Relaxed structures from a DFT study of Pd on Sn's site in SnO2 (P42/mnm)

They can include metastable forms and reference structures, such as a clean host or a free molecule. Learned potentials proposed many of the starting structures, and made any amorphous part.

A periodic cell (O80PdSn39, charge +1, net moment 1 μB), relaxed in HSE06:
120
Lattice="9.5091 -4.7546 -6.3757 -4.7546 -9.5091 6.3757 -9.5091 4.7546 -6.3757" pbc="T T T"
O 0.917 -0.874 -11.206
O 1.437 -3.273 -9.575
O -1.46 -1.461 -9.567
O -3.275 1.435 -9.577
O -3.841 -5.694 -7.963
O -0.927 -3.836 -7.965
O 3.833 -3.837 -7.977
Sn -2.374 -2.37 -7.951
Sn 2.371 -2.374 -7.97
O -3.832 -0.92 -7.968
O 0.916 -0.919 -7.977
O -5.675 0.929 -7.974
Pd -4.722 -9.476 -6.376
O -3.343 -8.104 -6.376
O -1.486 -6.241 -6.376
O 3.307 -6.213 -6.376
Sn -4.757 -4.756 -6.376
Sn -0.008 -4.765 -6.376
Sn 4.738 -4.746 -6.376
O -3.3 -3.3 -6.376
O 1.454 -3.304 -6.376
O 6.212 -3.313 -6.376
O -6.216 -1.45 -6.376
O -1.448 -1.448 -6.376
Sn -4.761 0.005 -6.376
O -8.058 1.464 -6.376
O -3.298 1.452 -6.376
O -5.631 -8.593 -4.831
O -0.924 -8.589 -4.784
O 3.854 -8.578 -4.783
Sn -7.128 -7.137 -4.794
Sn -2.388 -7.146 -4.769
Sn 2.378 -7.132 -4.781
O -3.841 -5.694 -4.788
O 0.919 -5.675 -4.783
O 5.713 -5.671 -4.8
O -5.681 -3.84 -4.782
O -0.927 -3.836 -4.786
O 3.834 -3.837 -4.774
Sn -7.13 -2.378 -4.781
Sn -2.374 -2.37 -4.8
Sn 2.371 -2.374 -4.781
O -8.589 -0.911 -4.774
O -3.832 -0.92 -4.783
O 0.916 -0.919 -4.774
O -5.675 0.929 -4.778
Sn -7.13 2.389 -4.792
Sn 7.087 -7.175 -4.714
O -1.473 -10.953 -3.193
Sn -4.753 -9.506 -3.2
Sn 0 -9.509 -3.186
Sn 4.741 -9.529 -3.18
O 1.46 -8.054 -3.189
O -3.301 -8.048 -3.176
O -6.201 -6.235 -3.193
O -1.46 -6.197 -3.185
O 3.309 -6.211 -3.192
Sn -9.509 -4.754 -3.189
Sn -4.768 -4.774 -3.195
Sn 4.759 -4.753 -3.185
Sn 0 -4.746 -3.191
O -8.049 -3.299 -3.186
O -3.314 -3.316 -3.228
O 1.437 -3.273 -3.176
O -6.2 -1.457 -3.184
O -1.46 -1.461 -3.184
O -10.969 -1.443 -3.191
Sn -9.509 0.008 -3.185
Sn -4.75 0.002 -3.191
O -3.275 1.435 -3.174
O 6.195 -8.071 -3.148
Sn -2.422 -2.42 -1.662
Sn 2.381 -11.891 -1.581
O 0.919 -10.44 -1.596
O -5.676 -8.592 -1.602
O -0.917 -8.585 -1.593
O 3.828 -8.595 -1.594
Sn -7.134 -7.14 -1.594
Sn -2.368 -7.127 -1.59
Sn 2.379 -7.132 -1.595
O -8.583 -5.679 -1.599
O -3.814 -5.651 -1.589
O 0.92 -5.666 -1.601
O -10.433 -3.834 -1.592
O -5.655 -3.823 -1.592
O -0.915 -3.79 -1.575
Sn -11.897 -2.391 -1.607
Sn -7.131 -2.377 -1.595
Sn 2.379 -2.365 -1.584
O -8.59 -0.921 -1.593
O -3.796 -0.916 -1.576
O 0.917 -0.874 -1.545
O -1.458 -10.968 0
O 3.286 -10.955 0
Sn -4.747 -9.5 0
Sn 0.004 -9.512 0
O -3.298 -8.041 0
O 1.452 -8.046 0
O -10.949 -6.215 0
O -6.206 -6.216 0
O -1.45 -6.196 0
Sn -9.502 -4.755 0
Sn -4.756 -4.758 0
Sn 0.014 -4.761 0
O -8.046 -3.301 0
O -3.254 -3.251 0
O -1.341 -1.339 0
O 0.919 -10.44 1.596
O -5.676 -8.592 1.602
O -0.917 -8.585 1.592
Sn -7.134 -7.14 1.594
Sn -2.368 -7.127 1.59
O -8.583 -5.678 1.599
O -3.814 -5.651 1.59
O -0.915 -3.79 1.575
O -1.473 -10.952 3.193
Sn -4.753 -9.506 3.2
O -3.301 -8.048 3.176
O -6.201 -6.235 3.193
O -5.631 -8.594 4.831

A periodic cell (O80PdSn39), relaxed in HSE06:
120
Lattice="9.5091 -4.7546 -6.3757 -4.7546 -9.5091 6.3757 -9.5091 4.7546 -6.3757" pbc="T T T"
O 0.897 -0.898 -11.206
O 1.435 -3.284 -9.573
O -1.452 -1.451 -9.556
Sn 0 0 -9.581
O -3.277 1.445 -9.57
O -3.831 -5.678 -7.968
O -0.933 -3.841 -7.967
O 3.826 -3.83 -7.974
Sn -2.383 -2.375 -7.969
Sn 2.367 -2.378 -7.971
O -3.837 -0.917 -7.967
O 0.917 -0.92 -7.977
O -5.677 0.934 -7.975
O -3.341 -8.094 -6.376
O -1.479 -6.241 -6.376
O 3.298 -6.208 -6.376
Sn -4.754 -4.754 -6.376
Sn -0.015 -4.766 -6.376
Sn 4.751 -4.749 -6.376
O -3.302 -3.297 -6.376
O 1.444 -3.302 -6.376
O 6.198 -3.29 -6.376
O -1.457 -1.455 -6.376
O -6.215 -1.449 -6.376
Sn -4.76 0.012 -6.376
Sn 0 0 -6.376
O -8.046 1.443 -6.376
O -3.293 1.459 -6.376
O -5.652 -8.611 -4.83
O -0.924 -8.595 -4.783
O 3.838 -8.585 -4.783
Sn -2.4 -7.159 -4.783
Sn -7.118 -7.142 -4.792
Sn 2.377 -7.132 -4.782
Sn 7.155 -7.104 -4.783
O -3.831 -5.677 -4.783
O 0.916 -5.678 -4.783
O 5.678 -5.668 -4.783
O -5.671 -3.829 -4.779
O -0.933 -3.841 -4.785
O 3.827 -3.83 -4.778
Sn -7.132 -2.377 -4.782
Sn -2.383 -2.375 -4.783
Sn 2.367 -2.378 -4.781
O -8.593 -0.925 -4.779
O -3.837 -0.917 -4.784
O 0.917 -0.921 -4.775
O -5.677 0.933 -4.778
Sn -7.146 2.388 -4.793
O -1.477 -10.954 -3.195
Sn 0 -9.513 -3.187
Sn 4.765 -9.504 -3.188
O -3.303 -8.058 -3.18
O 1.458 -8.056 -3.189
O 6.216 -8.043 -3.195
O -6.19 -6.224 -3.197
O -1.462 -6.22 -3.195
O 3.297 -6.207 -3.189
Sn -9.509 -4.758 -3.189
Sn -0.01 -4.759 -3.188
Sn 4.755 -4.75 -3.187
Sn -4.744 -4.75 -3.188
O -8.051 -3.302 -3.187
O -3.293 -3.288 -3.181
O 1.436 -3.284 -3.179
O -10.971 -1.465 -3.181
O -6.212 -1.452 -3.187
O -1.452 -1.451 -3.196
Sn -9.52 -0.004 -3.188
Sn -4.755 0.004 -3.189
Sn 0 0 -3.17
O -3.278 1.445 -3.181
Sn 2.391 -11.897 -1.584
O 0.923 -10.442 -1.599
O -5.672 -8.588 -1.601
O -0.918 -8.591 -1.592
O 3.838 -8.583 -1.597
Sn -7.121 -7.13 -1.595
Sn -2.372 -7.133 -1.593
Sn 2.377 -7.132 -1.594
O -8.581 -5.679 -1.598
O -3.822 -5.668 -1.591
O 0.916 -5.68 -1.597
O -10.433 -3.841 -1.593
O -5.671 -3.831 -1.593
O -0.923 -3.831 -1.593
Sn -11.91 -2.405 -1.593
Sn -7.132 -2.377 -1.595
Sn 2.364 -2.366 -1.584
Sn -2.354 -2.349 -1.593
O -8.593 -0.923 -1.593
O -3.831 -0.913 -1.593
O 0.897 -0.898 -1.546
O -1.462 -10.967 0
O 3.291 -10.951 0
Sn 0.005 -9.521 0
O -3.297 -8.053 0
O 1.46 -8.06 0
O -10.953 -6.219 0
O -6.199 -6.206 0
O -1.452 -6.211 0
Sn -9.506 -4.759 0
Sn -0.001 -4.754 0
Sn -4.74 -4.742 0
O -8.052 -3.3 0
O -3.276 -3.267 0
O -1.414 -1.414 0
Pd 0 0 0
O 0.922 -10.442 1.598
O -5.672 -8.588 1.6
O -0.918 -8.591 1.591
Sn -7.121 -7.13 1.595
Sn -2.372 -7.133 1.592
O -8.581 -5.679 1.597
O -3.822 -5.668 1.59
O -0.923 -3.831 1.592
O -1.477 -10.953 3.194
O -3.303 -8.058 3.18
O -6.19 -6.224 3.197
O -5.652 -8.611 4.83

A periodic cell (O80PdSn39, charge -1, net moment 1 μB), relaxed in HSE06:
120
Lattice="9.5091 -4.7546 -6.3757 -4.7546 -9.5091 6.3757 -9.5091 4.7546 -6.3757" pbc="T T T"
O 0.967 -0.969 -11.048
Sn 0.017 -0.016 -9.577
O -3.291 1.454 -9.568
O 1.477 -3.344 -9.537
O -1.467 -1.453 -9.545
O -3.835 -5.672 -7.978
O -0.93 -3.839 -7.964
O 3.829 -3.842 -7.959
Sn -2.388 -2.378 -7.97
Sn 2.374 -2.385 -7.958
O -3.848 -0.919 -7.967
O 0.926 -0.929 -7.951
O -5.691 0.937 -7.974
O -3.317 -8.072 -6.377
O -1.469 -6.229 -6.375
O 3.301 -6.209 -6.376
Sn -4.758 -4.762 -6.38
Sn -0.016 -4.766 -6.373
Sn 4.763 -4.751 -6.373
O -3.306 -3.302 -6.377
O 1.446 -3.308 -6.365
O 6.199 -3.286 -6.382
O -1.464 -1.458 -6.377
O -6.217 -1.449 -6.377
Sn -4.768 0.017 -6.38
Sn 0 0 -6.376
O -8.045 1.442 -6.369
O -3.301 1.463 -6.387
O -5.652 -8.609 -4.785
O -0.921 -8.595 -4.775
O 3.842 -8.573 -4.792
Sn -7.098 -7.163 -4.798
Sn -2.404 -7.164 -4.787
Sn 2.377 -7.131 -4.784
Sn 7.16 -7.101 -4.787
O -3.831 -5.672 -4.783
O 0.919 -5.678 -4.781
O 5.672 -5.669 -4.776
O -5.669 -3.825 -4.782
O -0.933 -3.841 -4.784
O 3.823 -3.832 -4.78
Sn -7.13 -2.377 -4.781
Sn -2.388 -2.377 -4.783
Sn 2.363 -2.375 -4.773
O -8.594 -0.933 -4.779
O -3.844 -0.918 -4.788
O 0.914 -0.917 -4.777
O -5.691 0.919 -4.784
Sn -7.141 2.383 -4.764
O -1.417 -10.996 -3.16
Sn 0.005 -9.52 -3.186
Sn 4.758 -9.5 -3.196
O 1.458 -8.056 -3.19
O -3.298 -8.045 -3.169
O 6.212 -8.046 -3.199
O -6.196 -6.213 -3.196
O -1.457 -6.217 -3.198
O 3.294 -6.205 -3.189
Sn -9.501 -4.767 -3.191
Sn -4.745 -4.75 -3.189
Sn -0.01 -4.758 -3.188
Sn 4.747 -4.742 -3.185
O -8.048 -3.303 -3.187
O -3.297 -3.291 -3.178
O 1.442 -3.296 -3.18
O -10.966 -1.463 -3.177
O -6.212 -1.453 -3.186
O -1.456 -1.464 -3.207
Sn -9.513 -0.008 -3.18
Sn -4.759 0.012 -3.19
O -3.337 1.488 -3.216
Sn 2.387 -11.892 -1.613
O 0.937 -10.427 -1.592
O -5.668 -8.591 -1.599
O -0.91 -8.591 -1.588
O 3.84 -8.576 -1.597
Sn -7.118 -7.133 -1.603
Sn -2.366 -7.132 -1.593
Sn 2.376 -7.132 -1.595
O -8.577 -5.677 -1.596
O -3.821 -5.668 -1.592
O 0.914 -5.683 -1.594
O -10.427 -3.84 -1.6
O -5.673 -3.83 -1.596
O -0.924 -3.837 -1.593
Sn -11.914 -2.407 -1.589
Sn -7.131 -2.378 -1.592
Sn -2.35 -2.344 -1.589
Sn 2.343 -2.346 -1.578
O -8.597 -0.936 -1.584
O -3.833 -0.913 -1.601
O 0.897 -0.899 -1.591
O -1.454 -10.972 0.011
O 3.291 -10.95 -0.007
Sn 0.013 -9.526 0.004
O -3.29 -8.051 0.001
O 1.463 -8.059 0.001
O -10.953 -6.223 0.006
O -6.201 -6.201 -0.011
O -1.448 -6.207 0.001
Sn -9.517 -4.758 -0.003
Sn -4.739 -4.742 -0.003
Sn 0.004 -4.746 0.003
O -8.055 -3.3 0
O -3.285 -3.279 -0.001
O -1.437 -1.436 0.001
Pd 0 0 0
O 0.937 -10.446 1.598
O -5.681 -8.58 1.575
O -0.907 -8.59 1.591
Sn -7.128 -7.123 1.582
Sn -2.366 -7.131 1.594
O -8.583 -5.667 1.583
O -3.824 -5.67 1.588
O -0.919 -3.836 1.602
O -1.464 -10.962 3.192
Sn -4.771 -9.492 3.201
O -3.287 -8.055 3.169
O -6.232 -6.165 3.161
O -5.721 -8.54 4.672

A periodic cell (O80PdSn39, charge +1, net moment 1 μB), relaxed in DD-r2SCAN (24.3% exact exchange):
120
Lattice="9.4416 -4.7208 -6.343 -4.7208 -9.4416 6.343 -9.4416 4.7208 -6.343" pbc="T T T"
O 0.914 -0.87 -11.148
O 1.423 -3.251 -9.527
O -1.453 -1.453 -9.522
Sn -0.001 0.001 -9.528
O -3.256 1.42 -9.529
O -3.814 -5.655 -7.923
O -0.922 -3.805 -7.925
O 3.802 -3.809 -7.936
Sn -2.357 -2.353 -7.909
Sn 2.353 -2.358 -7.93
O -3.804 -0.917 -7.928
O 0.909 -0.916 -7.937
O -5.639 0.923 -7.933
Pd -4.673 -9.394 -6.343
O -3.305 -8.034 -6.343
O -1.469 -6.189 -6.343
O 3.283 -6.169 -6.343
Sn -4.723 -4.725 -6.343
Sn -0.008 -4.731 -6.343
Sn 4.7 -4.713 -6.343
O -3.28 -3.279 -6.343
O 1.441 -3.283 -6.343
O 6.166 -3.297 -6.343
O -6.172 -1.44 -6.343
O -1.437 -1.436 -6.343
Sn -4.731 0.003 -6.343
O -3.28 1.436 -6.343
O -8.006 1.453 -6.343
O -5.594 -8.529 -4.806
O -0.917 -8.524 -4.757
O 3.822 -8.517 -4.758
Sn -7.078 -7.088 -4.77
Sn 2.359 -7.083 -4.756
O -3.813 -5.655 -4.762
O 0.915 -5.636 -4.757
O 5.673 -5.636 -4.777
O -5.647 -3.814 -4.759
O -0.922 -3.805 -4.76
Sn -7.081 -2.362 -4.756
Sn -2.357 -2.353 -4.776
Sn 2.353 -2.358 -4.756
O -3.804 -0.917 -4.758
O -5.639 0.922 -4.753
Sn -7.08 2.373 -4.767
Sn -2.368 -7.092 -4.744
Sn 7.021 -7.138 -4.684
O 3.802 -3.809 -4.749
O -8.527 -0.907 -4.749
O 0.909 -0.916 -4.749
O -1.46 -10.875 -3.176
Sn 4.702 -9.466 -3.162
Sn 0 -9.443 -3.17
O -3.28 -7.994 -3.161
O 1.447 -8 -3.172
O -6.161 -6.192 -3.175
O 3.287 -6.168 -3.175
O -1.448 -6.15 -3.167
Sn -9.442 -4.722 -3.173
Sn -4.74 -4.745 -3.18
Sn -0.001 -4.712 -3.174
Sn 4.723 -4.721 -3.169
O -7.995 -3.279 -3.17
O -3.299 -3.3 -3.218
O 1.423 -3.251 -3.159
O -1.453 -1.453 -3.164
O -10.89 -1.429 -3.176
O -6.155 -1.447 -3.168
Sn -9.442 0.009 -3.169
Sn -4.719 0 -3.174
Sn -0.001 0.001 -3.158
O -3.256 1.42 -3.156
O 6.143 -8.021 -3.124
Sn -2.42 -2.417 -1.659
Sn 2.363 -11.809 -1.572
O 0.913 -10.37 -1.587
O -5.641 -8.532 -1.595
O -0.914 -8.523 -1.584
O 3.794 -8.535 -1.584
Sn -7.087 -7.093 -1.586
Sn -2.354 -7.079 -1.583
Sn 2.36 -7.083 -1.586
O -8.522 -5.642 -1.59
O -3.788 -5.614 -1.582
O 0.915 -5.627 -1.593
O -10.359 -3.804 -1.585
O -5.619 -3.796 -1.585
O -0.914 -3.761 -1.565
Sn -11.81 -2.372 -1.599
Sn -7.083 -2.362 -1.587
Sn 2.361 -2.348 -1.575
O -8.527 -0.916 -1.586
O -3.769 -0.915 -1.565
O 0.914 -0.87 -1.537
O -1.448 -10.889 0
O 3.264 -10.878 0
Sn -4.715 -9.433 0
Sn 0.002 -9.446 0
O -3.279 -7.987 0
O 1.436 -7.99 0
O -10.87 -6.169 0
O -6.162 -6.174 0
O -1.441 -6.152 0
Sn -9.436 -4.721 0
Sn -4.727 -4.728 0
Sn 0.013 -4.73 0
O -7.991 -3.281 0
O -3.242 -3.238 0
O -1.345 -1.342 0
O 0.913 -10.37 1.587
O -5.641 -8.532 1.595
O -0.914 -8.523 1.585
Sn -7.087 -7.093 1.586
Sn -2.354 -7.079 1.583
O -8.522 -5.642 1.591
O -3.788 -5.614 1.583
O -0.914 -3.761 1.565
O -1.461 -10.874 3.176
O -3.28 -7.994 3.161
O -6.161 -6.192 3.176
O -5.594 -8.529 4.807

A periodic cell (O80PdSn39), relaxed in DD-r2SCAN (24.3% exact exchange):
120
Lattice="9.4416 -4.7208 -6.343 -4.7208 -9.4416 6.343 -9.4416 4.7208 -6.343" pbc="T T T"
O 0.894 -0.894 -11.147
O 1.424 -3.263 -9.523
O -1.44 -1.439 -9.507
Sn 0 0 -9.532
O -3.256 1.433 -9.521
O -3.802 -5.639 -7.927
O -0.927 -3.811 -7.926
O 3.798 -3.801 -7.932
Sn -2.365 -2.359 -7.927
Sn 2.35 -2.362 -7.93
O -3.808 -0.913 -7.926
O 0.913 -0.916 -7.935
O -5.639 0.928 -7.933
O -3.316 -8.036 -6.343
O -1.465 -6.193 -6.343
O 3.276 -6.163 -6.343
Sn -4.72 -4.721 -6.343
Sn -0.014 -4.732 -6.343
Sn 4.717 -4.716 -6.343
O -3.28 -3.276 -6.343
O 1.432 -3.281 -6.343
O 6.153 -3.269 -6.343
O -6.169 -1.437 -6.343
O -1.445 -1.443 -6.343
Sn -4.726 0.012 -6.343
Sn 0 0 -6.343
O -7.991 1.431 -6.343
O -3.271 1.446 -6.343
O -5.615 -8.547 -4.804
O -0.919 -8.532 -4.758
O 3.809 -8.523 -4.758
Sn -7.068 -7.091 -4.767
Sn -2.383 -7.108 -4.758
Sn 2.36 -7.081 -4.757
Sn 7.103 -7.055 -4.758
O -3.802 -5.639 -4.758
O 0.912 -5.639 -4.758
O 5.639 -5.63 -4.758
O -5.633 -3.8 -4.755
O -0.927 -3.811 -4.76
O 3.798 -3.801 -4.753
Sn -7.081 -2.36 -4.757
Sn -2.365 -2.358 -4.758
Sn 2.35 -2.362 -4.756
O -8.53 -0.921 -4.755
O -3.808 -0.913 -4.759
O 0.913 -0.916 -4.75
O -5.639 0.928 -4.753
Sn -7.094 2.371 -4.767
O -1.464 -10.874 -3.178
Sn 0 -9.445 -3.17
Sn 4.731 -9.437 -3.172
O -3.281 -8.003 -3.164
O 1.445 -8.001 -3.172
O 6.17 -7.988 -3.178
O -6.145 -6.178 -3.18
O -1.449 -6.174 -3.178
O 3.275 -6.161 -3.172
Sn -9.442 -4.725 -3.172
Sn -4.711 -4.716 -3.171
Sn -0.01 -4.725 -3.172
Sn 4.721 -4.717 -3.17
O -7.996 -3.28 -3.171
O -3.272 -3.268 -3.164
O 1.424 -3.263 -3.162
O -10.891 -1.453 -3.164
O -6.166 -1.44 -3.171
O -1.44 -1.439 -3.179
Sn -9.452 -0.004 -3.171
Sn -4.721 0.004 -3.172
Sn 0 0 -3.154
O -3.257 1.433 -3.164
Sn 2.373 -11.812 -1.575
O 0.918 -10.369 -1.59
O -5.634 -8.525 -1.592
O -0.913 -8.529 -1.583
O 3.809 -8.521 -1.588
Sn -7.071 -7.08 -1.587
Sn -2.356 -7.083 -1.584
Sn 2.36 -7.081 -1.586
O -8.519 -5.641 -1.589
O -3.794 -5.63 -1.583
O 0.912 -5.642 -1.588
O -10.36 -3.811 -1.584
O -5.633 -3.802 -1.585
O -0.919 -3.802 -1.584
Sn -11.824 -2.387 -1.585
Sn -7.081 -2.36 -1.586
Sn -2.338 -2.334 -1.585
Sn 2.347 -2.35 -1.575
O -8.53 -0.918 -1.585
O -3.802 -0.909 -1.584
O 0.894 -0.895 -1.539
O -1.45 -10.888 0
O 3.27 -10.872 0
Sn 0.005 -9.453 0
O -3.276 -7.999 0
O 1.448 -8.004 0
O -10.874 -6.172 0
O -6.153 -6.16 0
O -1.441 -6.166 0
Sn -9.438 -4.725 0
Sn -4.707 -4.709 0
Sn -0.001 -4.721 0
O -7.997 -3.279 0
O -3.256 -3.248 0
O -1.405 -1.405 0
Pd 0 0 0
O 0.918 -10.37 1.591
O -5.634 -8.525 1.593
O -0.913 -8.529 1.584
Sn -7.071 -7.08 1.587
Sn -2.356 -7.083 1.585
O -8.519 -5.641 1.59
O -3.794 -5.63 1.583
O -0.919 -3.802 1.585
O -1.465 -10.874 3.178
O -3.281 -8.003 3.164
O -6.145 -6.178 3.181
O -5.615 -8.547 4.804

A periodic cell (O80PdSn39, charge -1, net moment 1 μB), relaxed in DD-r2SCAN (24.3% exact exchange):
120
Lattice="9.4416 -4.7208 -6.343 -4.7208 -9.4416 6.343 -9.4416 4.7208 -6.343" pbc="T T T"
O 0.96 -0.962 -10.987
O 1.465 -3.322 -9.489
O -1.455 -1.441 -9.494
Sn 0.013 -0.013 -9.526
O -3.274 1.445 -9.516
O -3.807 -5.635 -7.937
O -0.927 -3.811 -7.923
O 3.799 -3.813 -7.918
Sn -2.372 -2.361 -7.928
Sn 2.356 -2.369 -7.918
O -3.819 -0.914 -7.926
O 0.921 -0.924 -7.911
O -5.653 0.931 -7.932
O -3.28 1.452 -6.352
O -3.299 -8.02 -6.344
O -1.46 -6.186 -6.342
O 3.279 -6.163 -6.343
Sn -4.725 -4.729 -6.346
Sn -0.017 -4.734 -6.34
Sn 4.729 -4.718 -6.341
O -3.285 -3.281 -6.344
O 1.434 -3.288 -6.333
O 6.153 -3.265 -6.348
O -6.172 -1.437 -6.344
O -1.453 -1.446 -6.344
Sn -4.734 0.017 -6.347
Sn 0 0 -6.343
O -7.99 1.43 -6.337
O -0.918 -8.532 -4.75
O 3.814 -8.509 -4.767
Sn -7.05 -7.109 -4.77
Sn -2.389 -7.114 -4.761
Sn 2.36 -7.08 -4.759
Sn 7.111 -7.049 -4.761
O -3.803 -5.635 -4.757
O 0.912 -5.642 -4.757
O 5.635 -5.63 -4.751
O -5.63 -3.796 -4.757
O -0.93 -3.813 -4.76
O 3.794 -3.805 -4.756
Sn -7.08 -2.36 -4.757
Sn -2.372 -2.361 -4.758
Sn 2.347 -2.361 -4.75
O -8.533 -0.928 -4.755
O -3.815 -0.914 -4.763
O 0.91 -0.914 -4.755
O -5.653 0.913 -4.76
O -5.62 -8.54 -4.748
Sn -7.091 2.366 -4.74
Sn 0.005 -9.453 -3.169
Sn 4.725 -9.433 -3.179
O -3.277 -7.989 -3.15
O 1.446 -8.001 -3.173
O 6.166 -7.991 -3.183
O -6.154 -6.162 -3.176
O -1.446 -6.171 -3.181
O 3.272 -6.159 -3.172
Sn -9.434 -4.733 -3.174
Sn -4.712 -4.716 -3.171
Sn -0.01 -4.725 -3.172
Sn 4.713 -4.708 -3.168
O -7.993 -3.282 -3.171
O -3.275 -3.27 -3.161
O 1.433 -3.279 -3.166
O -10.888 -1.45 -3.16
O -1.444 -1.452 -3.192
O -6.167 -1.441 -3.17
Sn -9.446 -0.008 -3.164
Sn -4.726 0.011 -3.173
O -3.316 1.476 -3.198
O -1.406 -10.917 -3.144
Sn 2.369 -11.807 -1.602
O 0.932 -10.354 -1.583
O -5.632 -8.527 -1.588
O -0.906 -8.528 -1.58
O 3.811 -8.513 -1.588
Sn -7.068 -7.081 -1.593
Sn -2.349 -7.08 -1.584
Sn 2.359 -7.081 -1.586
O -8.515 -5.637 -1.586
O -3.792 -5.629 -1.583
O 0.909 -5.646 -1.586
O -10.356 -3.811 -1.592
O -5.633 -3.799 -1.586
O -0.918 -3.806 -1.585
Sn -11.832 -2.392 -1.582
Sn -7.081 -2.361 -1.584
Sn -2.332 -2.327 -1.582
Sn 2.329 -2.332 -1.572
O -8.535 -0.932 -1.576
O -3.803 -0.909 -1.593
O 0.899 -0.901 -1.595
O -1.441 -10.893 0.01
O 3.269 -10.871 -0.006
Sn 0.012 -9.458 0.004
O -3.269 -7.995 0.001
O 1.45 -8.004 0.002
O -10.874 -6.176 0.005
O -6.155 -6.153 -0.009
O -1.436 -6.16 0.001
Sn -9.45 -4.724 -0.002
Sn -4.704 -4.707 -0.002
Sn 0.004 -4.712 0.003
O -8 -3.278 0
O -3.261 -3.255 0
O -1.422 -1.421 0.001
Pd 0 0 0
O 0.932 -10.372 1.59
O -5.642 -8.517 1.568
O -0.902 -8.527 1.583
Sn -7.077 -7.073 1.576
Sn -2.349 -7.08 1.586
O -8.52 -5.628 1.575
O -3.794 -5.63 1.58
O -0.914 -3.806 1.594
O -6.186 -6.119 3.146
O -1.447 -10.886 3.173
Sn -4.735 -9.428 3.184
O -3.266 -8 3.151
O -5.681 -8.479 4.645

A periodic cell (O80PdSn39, charge -1, net moment 1 μB), relaxed in r2SCAN:
120
Lattice="9.5192 -4.7596 -6.4013 -4.7596 -9.5192 6.4013 -9.5192 4.7596 -6.4013" pbc="T T T"
O 0.966 -0.968 -11.092
O 1.478 -3.349 -9.576
O -1.468 -1.454 -9.581
Sn 0.015 -0.015 -9.613
O -3.299 1.457 -9.604
O -3.838 -5.679 -8.01
O -0.933 -3.842 -7.996
O 3.831 -3.845 -7.991
Sn -2.391 -2.381 -8.001
Sn 2.376 -2.388 -7.991
O -3.851 -0.921 -7.999
O 0.928 -0.931 -7.983
O -5.699 0.938 -8.005
O -3.322 -8.081 -6.402
O -1.471 -6.236 -6.401
O 3.305 -6.215 -6.401
Sn -4.764 -4.768 -6.405
Sn -0.016 -4.772 -6.399
Sn 4.768 -4.757 -6.399
O -3.311 -3.307 -6.402
O 1.447 -3.313 -6.391
O 6.204 -3.291 -6.407
O -6.223 -1.45 -6.403
O -1.465 -1.458 -6.402
Sn -4.772 0.016 -6.405
Sn 0 0 -6.401
O -8.055 1.443 -6.395
O -3.306 1.464 -6.411
O -5.664 -8.612 -4.792
O -0.923 -8.603 -4.793
O 3.846 -8.58 -4.811
Sn -7.109 -7.167 -4.815
Sn -2.407 -7.171 -4.804
Sn 2.379 -7.138 -4.803
Sn 7.167 -7.109 -4.804
O -3.834 -5.679 -4.801
O 0.92 -5.686 -4.8
O 5.679 -5.676 -4.794
O -5.676 -3.828 -4.801
O -0.936 -3.844 -4.803
O 3.826 -3.836 -4.8
Sn -7.138 -2.379 -4.8
Sn -2.391 -2.38 -4.802
Sn 2.367 -2.379 -4.793
O -8.603 -0.935 -4.798
O -3.848 -0.92 -4.807
O 0.917 -0.92 -4.798
O -5.699 0.92 -4.803
Sn -7.149 2.386 -4.784
O -1.417 -11.008 -3.173
Sn 0.005 -9.53 -3.198
Sn 4.763 -9.511 -3.208
O -3.304 -8.054 -3.18
O 1.459 -8.065 -3.202
O 6.217 -8.056 -3.212
O -6.205 -6.215 -3.207
O -1.458 -6.223 -3.21
O 3.298 -6.211 -3.201
Sn -9.512 -4.771 -3.203
Sn -4.751 -4.755 -3.2
Sn -0.009 -4.763 -3.201
Sn 4.752 -4.747 -3.198
O -8.058 -3.308 -3.2
O -3.302 -3.296 -3.191
O 1.445 -3.304 -3.194
O -10.977 -1.463 -3.189
O -6.218 -1.453 -3.199
O -1.456 -1.465 -3.221
Sn -9.523 -0.008 -3.193
Sn -4.765 0.011 -3.203
O -3.343 1.489 -3.228
Sn 2.389 -11.905 -1.617
O 0.939 -10.439 -1.598
O -5.677 -8.599 -1.603
O -0.912 -8.599 -1.594
O 3.843 -8.584 -1.603
Sn -7.127 -7.14 -1.608
Sn -2.369 -7.139 -1.599
Sn 2.378 -7.139 -1.601
O -8.586 -5.683 -1.601
O -3.824 -5.674 -1.598
O 0.916 -5.691 -1.6
O -10.439 -3.842 -1.607
O -5.68 -3.833 -1.601
O -0.926 -3.84 -1.6
Sn -11.927 -2.41 -1.597
Sn -7.139 -2.38 -1.598
Sn 2.349 -2.351 -1.586
Sn -2.353 -2.347 -1.597
O -8.606 -0.938 -1.59
O -3.836 -0.916 -1.608
O 0.904 -0.907 -1.609
O -1.454 -10.983 0.01
O 3.295 -10.962 -0.006
Sn 0.012 -9.535 0.004
O -3.295 -8.06 0.001
O 1.463 -8.069 0.002
O -10.964 -6.228 0.006
O -6.207 -6.205 -0.01
O -1.449 -6.212 0.001
Sn -9.528 -4.762 -0.002
Sn 0.004 -4.751 0.004
Sn -4.744 -4.747 -0.002
O -8.065 -3.304 0
O -3.289 -3.282 0
O -1.438 -1.438 0.001
Pd 0 0 0
O 0.939 -10.456 1.604
O -5.688 -8.588 1.582
O -0.909 -8.598 1.598
Sn -7.136 -7.131 1.59
Sn -2.369 -7.138 1.6
O -8.591 -5.674 1.59
O -3.827 -5.676 1.595
O -0.922 -3.839 1.609
O -1.461 -10.975 3.203
Sn -4.775 -9.504 3.212
O -3.292 -8.065 3.18
O -6.238 -6.17 3.175
O -5.726 -8.551 4.691
